SnPd2Y, (110)-oriented film, about 7 Å thick, with Rh for the outermost Pd by rev-vdW-DF2 → work function φ 3.87 eV